## C dangling bond (backed by three Si) with added SH near the interface of Al2O3 on 4H-SiC(0001), 1.1 Å inside 4H-SiC from interface 2, Al₂O₃/4H-SiC on the (0001̄) C face
DFT-HSE06 results
remark: one site in one model; the site was built around H, so may be tight; a lower structure may be missing; the passivant doesn't stay bonded at the defect; the defect moves or rebonds away from this site; its depth differs with its charge; not checked against measurements
binding energy (positive if bound) relative to a free SH radical (charge -1 before and after): -1.20 eV
binding energy (positive if bound) relative to a free SH radical (Fermi level at the CBM of 4H-SiC): -0.99 eV

## AlSb (No. 216), PKA on the Sb sublattice, PKA coordinated by 4 Al, 144-atom supercell, 0 K, recoil direction [-0.2 -1 -0.57], 29° from the direction to a bonded neighbor, impact parameter 1.3 Å with the Al atom 2.3 Å ahead, single trajectory, PKA energy 17.2 eV
r2SCAN molecular dynamics results
kinetic energy of the struck atom (at 859.94 fs): 0.35 eV
kinetic energy of the struck atom (at 1293.34 fs): 0.23 eV

## fluorinated α-Al₂O₃ (0001) surface with an F coverage of 10.2 nm⁻², reaction Al(acac)* + F* + Hacac(g) → Al(acac)2* + HF(g) at a top Al atom (originally bonded to 3 F and 3 O), restructured surface, 1.37 nm² supercell
ωB97M-V//r2SCAN+rVV10 results
remark: not checked against measurements; crowded by its periodic images; the surface has many rebuilt forms, and lower ones may exist
reaction energy of the ligand's uptake: -0.63 eV

## layered hexagonal AlN co-doped with 8.33 cat% Ca and 8.33 cat% Hf, held flat, in-plane lattice fixed to that of wurtzite (0001) at +2% biaxial strain, one Al₄₀Ca₄Hf₄N₄₈ special quasirandom structure
r2SCAN+rVV10 results
mean Bader charge of Al: 2.52 e
mean Bader charge of Ca: 1.37 e
mean Bader charge of Hf: 2.35 e
mean Bader charge of N: -2.40 e

## entrance-channel complex of the gas-phase Ga(C₂H₅)F₂ + HF → GaF₃ + C₂H₆ protolysis, spin-zero state
r2SCAN-D4//ωB97X-D3(BJ) results
remark: not checked against measurements
enthalpy at 298 K relative to the separated reactants: -53.9 kJ/mol

## α-cristobalite SiO2(101) with 4.9 single silanols per nm², band of the wag of CH2 bonded to two C (mixed with the wag of CH2 bonded to C and N; bend of OH bonded to Si; the higher in wavenumber of 2 such; one mode per cell) at the reacting site after the step O-H* + SiMe3(NC4H8) → O-SiMe2(NC4H8)* + CH4, 1.6 nm² cell
r2SCAN+rVV10 results
remark: not checked against measurements; the product may have lower forms
infrared intensity (per cell, field normal to the surface): 9.5 km/mol

## B4 ZnO, substitutional Mn on the Zn site, 1 × 10^20 defects per cm^3, each with charge +1 and 4 unpaired electrons, no phonon scattering by free carriers
r2SCAN + T-matrix and Boltzmann transport results
remark: this method missed its lab check on dopants that give free carriers; the defect's scattering is probably a little low; leaves out scattering by the defect's spin or reorientation
mean phonon-defect scattering rate (1.5 THz): 4.6 ns⁻¹
mean phonon-defect scattering rate (2 THz): 38 ns⁻¹
mean phonon-defect scattering rate (3 THz): 27 ns⁻¹
mean phonon-defect scattering rate (4 THz): 27 ns⁻¹

## monoclinic ZrO₂, N–Si defect pair (N_O–Si_Zr), charge +2, spin 1/2, on the O site with 3 Zr at a mean 2.09 Å, about C1 symmetry, nucleus: N with 1 O at 1.36 Å, 1 Si at 1.84 Å and 1 Zr at 2.24 Å, part of the defect and with the most spin
DFT-HSE06 results
remark: the sign means little, as η is near 1
quadrupole coupling eQVzz/h of ¹⁴N: -5.07 MHz
field-gradient asymmetry η: 0.95

## reaction Rh(EtCp)(chd)(g) + 13/2 O3(g) → Rh(s) + C6H6(g) + 7 CO2(g) + 11/2 H2O(g), chd: 1,3-cyclohexadiene
rev-vdW-DF2 results
remark: this method missed its lab check, putting depositions too far uphill
electronic reaction energy: -49.29 eV
reaction free energy with each gas at 1 bar (200 °C): -53.13 eV
reaction free energy with each gas at 1 bar (300 °C): -53.98 eV
reaction free energy with each gas at 1 bar (400 °C): -54.81 eV

## 5-atom Rh cluster on θ-TaN(0001) with a full layer of NH in the sites of the next N, lowest-energy isomer identified, without surface reaction
RPBE results
remark: the same calculation in r2SCAN+rVV10 missed its lab check; rests on an intact structure that is metastable against reacting with the surface; an idealized termination
energy per atom relative to the bulk metal: 2.25 eV
binding energy per atom against free atoms (positive if bound): 2.74 eV

## the reaction SiH3CH3* → CH3* + SiH3* on Si-terminated tetragonal MoSi2(112) precovered with 19.4 Mo per nm², 1.24 nm² cell
rev-vdW-DF2 results
remark: this method missed its lab check on clean surfaces' barriers; an adsorbed state may be short-lived; it may split as it lands
activation barrier from the adsorbed reactant: 0.44 eV

## a-Ga-Zn-O (cation ratio Ga:Zn = 5:1), O atom (bonded to 3 Ga and 1 Zn; to 2 Ga and 1 Zn without the defect; 2.72 Å from the defect) at interstitial H (charge -1; as a hydroxyl; nearest metals Ga at 2.4 Å, Ga at 2.5 Å, Ga at 2.5 Å, Ga at 2.6 Å and Zn at 2.6 Å)
HSE06 on r2SCAN geometries results
remark: such values missed their lab check; a learned potential made the glass; metals trap two of the electrons; includes a lasting rearrangement of the glass; the sign means little, as η is near 1
quadrupole coupling C_Q of ¹⁷O: 2.92 MHz

## HfZrO₄ (No. 7), F–W defect pair (F_O–W_Hf), polar orthorhombic phase, Hf and Zr in alternate (001) planes, charge +1, spin 1, on the O site with 2 Hf and 1 Zr at a mean 2.11 Å, about C1 symmetry, nucleus: F with 1 W at 2.14 Å, 1 Hf at 2.29 Å and 1 Zr at 2.31 Å, part of the defect, 2.14 Å from the atom with the most spin
r2SCAN on HSE06 geometries results
remark: in a test radical the isotropic part was over 25% off the all-electron value
isotropic ¹⁹F hyperfine coupling a: 27.7 MHz
axial ¹⁹F hyperfine coupling b (A∥ = a + 2b): -9.69 MHz

## C-type Y₂O₃, Al–N defect pair (Al_Y–N_O), C1 geometry, q = -1
RPBE at r2SCAN's lattice results
mean distance from Al to 3 O neighbours (for the defect's Al): 1.906 Å
bond length N-Al (at the defect): 1.922 Å

## amorphous HfO2 with 6.7 F per nm², Al atom (bonded to 3 C, and to O of the surface) of intact adsorbed AlEt3, coverage 0.84 per nm²
PBEsol ΔSCF on r2SCAN+rVV10 geometries results
remark: its lab check passed, but had no case like this; one small patch, and a learned potential made the glass; the surface is metastable, as it has a lower form; its calibration, in a metal, may not carry over
core-level Al 2p3/2 binding energy (from the vacuum level of the adsorbate-free surface, calibrated to one measured line): 78.00 eV

## atomic N on the Si-terminated C49-TiSi2(021) surface, axes a < c < b, the most weakly bound atom of an adsorbed layer of 9.8 N atoms/nm² (8 per cell), with the others left on the surface, most stable site
rev-vdW-DF2 results
remark: the real surface would probably be partly covered by its own adatoms; the layer reconstructs the surface, and other reconstructions may be lower; metastable, as a structure with one of the layer's atoms under the surface lies lower
vibrational frequency of N in the fixed host (lowest of three modes): 270 cm⁻¹
vibrational frequency of N in the fixed host (middle of three modes): 411 cm⁻¹
vibrational frequency of N in the fixed host (highest of three modes): 779 cm⁻¹